DFT results

| compound | symmetry | system | theory | remark | result |
|---|---|---|---|---|---|
| monoclinic Ag2Ga2SeTe3(11-1) slab | C2, no. 5 | - | r2SCAN+rVV10 | - | surface energy per unit area 0.41 J/m2 |
| olivine-type GeLiO4Sc(121) slab | - | - | r2SCAN meta-GGA | - | surface energy per unit area 1.17 J/m2 |
| Li3Ni2SbO6 | C2/m | species: O2 | r2SCAN+U | - | ΔE for O2 release 5.27 eV per molecule; weight fraction released as O2 in the first step 9.0 % |
| trigonal CuTe2Y | P3m1, no. 156 | - | r2SCAN+rVV10 | - | mean atomic volume 27.7 Å3/atom |
| Cu6ZnGe | Pmm2 | - | r2SCAN meta-GGA | - | modulus of elasticity in shear 45 GPa; E-modulus 122 GPa |
| Co | Fm-3m | (111) surface | RPBE | - | RPBE adsorption energy of O 0.02 eV; RPBE adsorption energy of C 2.22 eV; difference in energy of adsorption (C minus O) at the GGA-RPBE level 2.195 eV |
| orthorhombic CoFeV2Zr2 | Amm2, no. 38 | - | r2SCAN meta-GGA | 36% if the elements aren't told apart | fractional area of the dominant set of symmetry-equivalent faces on the Wulff polyhedron 26 % |
| Co4Ga3Ge | Im-3m | (110) surface, slab: large | r2SCAN meta-GGA | - | Ead of O using r²SCAN -0.113 eV |
| trigonal Ba7O48Ru16Sr | P-31m, no. 162 | - | r2SCAN meta-GGA | - | theoretical density 5.35 g/cm3; energy above the convex hull of competing phases 2 meV/atom; E_coh per atom 5.18 eV atom⁻¹ |
| orthorhombic Ba4InO8Ta | Cmmm, no. 65 | - | r2SCAN meta-GGA | - | theoretical density 6.97 g/cm3; energy above the convex hull of competing phases -33 meV/atom; E_coh per atom 5.89 eV atom⁻¹ |
| Fe4Al3 | C2/m | - | r2SCAN meta-GGA | - | mean atomic volume 12.5 Å3/atom |
| orthorhombic ordered CdTe0.75S0.25 | Pmm2, no. 25 | - | G0W0 with spin-orbit coupling | - | calculated E_gap 1.38 eV |